| compound | space group | functional | remark | surface energy [J/m2] |
|---|---|---|---|---|
| CuIn2PS2(001) | I-4m2 | r2SCAN+rVV10 | may be polar | 1.2 |
| germanium ditelluride(02-21) | P-3m1 | r2SCAN+rVV10 | - | 0.3 |